crystal	space group	method	result	measured
Hf6N	P-31m, #162	r2SCAN	density 13.10 g/cm³; energy above competing phases 11 meV/atom; cohesive energy 6.74 eV/atom; states at Fermi level 0.66 per eV per atom	-
orthorhombic La2CoO4	Cmce	r2SCAN	density 6.90 g/cm³; energy above competing phases 28 meV/atom; cohesive energy 6.37 eV/atom	-
Mg2GeS4	Pnma, #62	r2SCAN	density 2.88 g/cm³; energy above competing phases -38 meV/atom; cohesive energy 3.89 eV/atom	-
Ta3B2	P4/mbm, #127	PBEsol	density 15.14 g/cm³; energy above competing phases -23 meV/atom; states at Fermi level 0.26 per eV per atom	density = 15 g/cm³ (X-ray)